Calculated properties

Compound  Functional  Remark  Result
Ge0.27Sb0.22Se0.51 glass  hybrid DFT (HSE06)  a learned potential made the glass  computed gap without tail states 1.74 eV
LaAlOxNy glass (La:Al = 51:49, O:N = 87:13)  DFT (r2SCAN)  a learned potential made the glass  static dielectric constant 19.1